First-principles data

At the r2SCAN level, the (001) surface of Sc20O19 (I4/m) shows a γ_surf of 1.13 J m⁻².